Computed values

1. Ir1 La2(10-10) (No. 164), 3.6 Å thin film: vdW-DF computed energy band gap 0.00 eV
2. monoclinic V6C5 (No. 12): HSE06 electronic DOS in a window of about ±0.4 eV centered on the Fermi energy 0.359 states/eV per atom
3. Cu3 Ni3 S8 (No. 166), neutral missing Ni atom, 28-atom host supercell: r²SCAN electronic DOS in a window of about ±0.4 eV centered on the Fermi energy 0.648 states/eV per atom
4. Co3 Fe1 Ni4 (No. 160): PET-OMat-S (machine-learned potential) (remark: without LO-TO splitting) maximum zone-center phonon frequency (no LO-TO splitting) 284 cm⁻¹
5. PoSbBr (P3m1), Bi substituting for Po, 1 in 9: r²SCAN+D3(BJ) cell length a 4.239 angstrom, lattice parameter c 6.537 angstrom, mean distance between the dopant and its 3 nearest neighbours 3.001 angstrom, change in average atomic volume -1.591 %
6. Hf1 Mn1 Zn5 Zr5 (No. 44): HSE06 (remark: doubtful: it includes the strain energy of another functional's geometry) mixing energy relative to Zr6MnZn5 and Hf6MnZn5 in the Immm structure -2.837 meV per atom
7. In1 La8 Mg2(001) (No. 12), 22.8 Å thin film: PBEsol surface energy 0.95 J/m2
8. Mo4 Ta1 W3(100) (No. 71), 7.9 Å thin film: MS-B86bl electronic DOS in a window of about ±0.2 eV centered on the Fermi energy 0.885 states/eV per atom
9. As4 Ga6 P1 Sb1 (No. 8), neutral antisite P on the As sublattice (site 2 of 4), 36-atom supercell, elemental reference states: r²SCAN ΔEf -0.09 eV
10. Ba2HoTaO6 (I4/m), F substituting for O (6-fold site), 16.7% F: HSE06 computed HOMO-LUMO gap 0.000 eV
11. As1 Cl1 S1 (No. 156): HSE06+D3(BJ) compression modulus 34 GPa
12. Al2 Ir1 La1 (No. 63): vdW-DF-C09 electronic DOS in a window of about ±0.2 eV centered on the Fermi energy 0.698 states/eV per atom
13. Mn2CoPd8 (C2/m): MVS net spin moment 1.14 μ_B/atom
14. Cd2HgTe3, (010) film, about 14 Å thick ({110} on the underlying cubic axes), with S for the outermost Te: HSE06 computed energy band gap 1.32 eV
15. Ni1 Ta3 (No. 223), neutral interstitial N, 32-atom supercell, Ni-rich conditions: PBEsol ΔEf -0.66 eV
16. B2 Co3 Zr1 (No. 166), Ta on the Zr site (site 1 of 2), site fraction 1/6: HSE06 substitutional energy 0.51 eV